r²SCAN+rVV10 run on tetragonal PtS(112)/orthorhombic Sr₂Si(001) interface finished: work of separation (WoS) = 2.40 J/m², minimum interfacial distance = 2.27 Å, interface dipole potential step ΔV = 2.76 eV
r²SCAN+rVV10 run on face-centered cubic Pt(100)/cubic CoSi(100) interface finished: work of separation (WoS) = 4.38 J/m², minimum interfacial distance = 2.26 Å, work function difference (Pt minus CoSi) = 1.23 eV
r²SCAN+rVV10 run on face-centered cubic Pt(111)/TiO₂(101) [P4₂/mnm] interface, lattice match 2 (remark: this method failed a lab check: work of separation) finished: work of separation (WoS) = 1.42 J/m²
HSE06 with r²SCAN's spin-orbit shift run on monolayer PtSeS stacked on monolayer Cu₂WS₄ finished: computed Eg(Cu₂WS₄) = 2.48 eV, computed Eg(PtSeS) = 2.11 eV